When the (H_i–Y_Al) defect complex in wurtzite aluminium nitride (charge -1, Cs symmetry, local vibrational mode: the highest of 3, mainly a stretch of Y-H) is calculated with r2SCAN, the share of the mode's kinetic energy (on the defect's H) is 0.98 and the angle of the motion from the c axis (for the defect's H) is 83 degrees.
When Fe on 1L 1T-HfS2 (one adsorbed atom) (unreacted with the surface) is calculated with PBEsol (remark: the same calculation in r2SCAN+rVV10 missed its lab check), the binding energy against the free atom (positive if bound) is 4.67 eV.
We ran HSE06 on the (W_Hf–Al_Hf) defect complex in ordered Hf0.5Zr0.5O2 (Pc) (polar orthorhombic phase, Hf and Zr in alternate (001) planes, charge -1, spin 1, about C1 symmetry, nucleus: Zr with 7 O at 2.02 to 2.34 Å, 3.41 Å from the atom with the most spin) (remark: hardly checked against measurements for such a metal; the isotropic part is numerically unsure by about 3 MHz; the isotropic part lacks core polarization) and found that its isotropic ⁹¹Zr hyperfine coupling a is -5.30 MHz.
When the reaction O-AlMe(OH)* + H2O → O-Al(OH)2* + CH4 (co-reactant's ligand exchange; following O-H* + AlMe3 → O-AlMe2* + CH4 and then O-AlMe2* + H2O → O-AlMe(OH)* + CH4; the grafted Al is bonded to one O and one OH of the surface) on (101) surface of α-cristobalite SiO2 with 4.9 Q³ silanols per nm² (1.63 nm² cell) is calculated with transition-state theory on r2SCAN+rVV10 (remark: this method missed its lab check on barriers), the log10 of the rate constant of crossing the barrier in s⁻¹ (from the adsorbed state, 400 °C) is 3.7.
We ran rev-vdW-DF2//r2SCAN+rVV10 on the etch step *ZrF + HF(g) → *ZrF-F + H (on 1 O), where F is shared with Zr (HF splitting its H-F bond; once the site has reacted with 1 HF) on bare monoclinic ZrO2(-111) (1.33 nm² cell) (remark: not checked against measurements; a higher saddle may lie on the way; the saddle covers only a later part of the step; the saddle covers only part of the step) and found that its reverse barrier is 0.05 eV.
We ran r2SCAN on a free-standing 1.09 nm diameter [100] nanowire of diplatinum silicide (I4/mmm) (24 atoms per repeat, as Pt16Si8) (remark: not checked against measurements) and found that its excess energy over the bulk crystal (0 K) is 0.602 eV/atom and its excess energy per nominal surface area (0 K) is 1.71 J/m².
We ran r2SCAN+rVV10 on the reaction OH* + HCOOH → O2CH* + H2O (surface group's replacement) on hydroxylated anatase TiO2(001), with 4.7 terminal OH per nm² (1.28 nm² cell) (remark: the saddle covers only a later part of the step) and found that its Bader charge of the reacting Ti atom at the transition state is 2.31 e and its Bader charge of the reacting H atom at the transition state is 0.65 e.
When the (Sn_Ga–Mn_Ga) defect complex in wurtzite gallium mononitride (charge +1, spin 2, about C1 symmetry, nucleus: Sn with 4 N at 2.02 to 2.05 Å, part of the defect, 3.27 Å from the atom with the most spin) is calculated with DD-PBE0 on HSE06 geometries (remark: the isotropic part lacks core polarization), the isotropic ¹¹⁹Sn hyperfine coupling a is -36.5 MHz and the axial ¹¹⁹Sn hyperfine coupling b (A∥ = a + 2b) is -1.76 MHz.
We ran r2SCAN on HSE06 geometries on the (Sc_Hf–F_O) defect complex in monoclinic hafnium(IV) oxide (P21/c) (charge -1, spin 1/2, on the O site with 3 Hf at a mean 2.08 Å, about C1 symmetry, nucleus: Sc with 6 O at 2.05 to 2.31 Å and 1 F at 2.19 Å, part of the defect, 4.21 Å from the atom with the most spin) (remark: transition-metal guests' couplings missed their lab check) and found that its isotropic ⁴⁵Sc hyperfine coupling a is -0.26 MHz and its axial ⁴⁵Sc hyperfine coupling b (A∥ = a + 2b) is -0.13 MHz.
We ran LAK on r2SCAN geometries on an In atom (bonded to 5 O; 3.43 Å from the defect) at interstitial H (charge -1; as H on metal; nearest metals In at 1.9 Å, In at 2.7 Å, In at 2.9 Å, In at 3.1 Å and In at 3.2 Å) in am-In2O3 (remark: such values missed their lab check, which had only other elements; a learned potential made the glass; usually not the lowest form at this charge) and found that its quadrupole coupling C_Q of ¹¹⁵In is -155 MHz.
When a Si atom (in SiH3; bonded to 3 H, and to O and Cu of the surface) of reacted SiH4 (split into SiH3 (on Cu and O) and H (on Cu)) on clean (111)-oriented Cu2O surface (coverage 0.81 per nm²) is calculated with HSE06 ΔSCF on r2SCAN+rVV10 geometries (remark: not checked against measurements; another termination may be more stable; the surface is metastable, as it has a lower form; includes a rearrangement of the slab; other products may be lower), the core-level Si 2p3/2 binding-energy shift (relative to Si bonded to 4 H in gaseous SiH4) is -0.57 eV.
When P_i in vanadium disilicide (P6222) (under 1 bar of P2, if no compound forms) is calculated with r2SCAN (remark: not checked against measurements), the log10 of the solubility in P atoms per host atom (100 °C) is -47.5, the log10 of the solubility in P atoms per host atom (400 °C) is -28.8 and the log10 of the solubility in P atoms per host atom (800 °C) is -20.1.